DFT results

optB88-vdW//r2SCAN+rVV10 run on a-SiO₂ with a surface OH coverage of 4.1 per nm², reaction O-[C3H9Si]* + RuCp2 → O-Ru(C5H5)* + [C3H9Si]C5H5 (RuCp2 = bis(cyclopentadienyl)ruthenium) at a full inhibitor layer of (dimethylamino)trimethylsilane (bound by SiMe3(NMe2) + H* → SiC3H9* + C2H7N; 2.8 per nm²), lateral cell area: 1.45 nm² (remark: not checked against measurements; one patch of a glass that a learned potential made; the slab has a lower form) finished: reaction energy (from the separated reactants to the adsorbed products) = 2.06 eV, reaction energy (from the separated reactants to the separated products) = 3.56 eV
DFT-HSE06 run on N_O in a-InGaZnO₄, O site, original bond lengths Ga–O 1.86 Å, In–O 2.17 Å, Zn–O 2.18 and 2.19 Å (remark: a learned potential made the glass; not checked against measurements, and a related check on crystals missed; a single hole may be bound too weakly; one site in one model) finished: transition level below conduction band (+1/0) = 0.40 eV, transition level below conduction band (0/-1) = 0.68 eV, transition level above valence band (+1/0) = 2.18 eV, transition level above valence band (0/-1) = 1.90 eV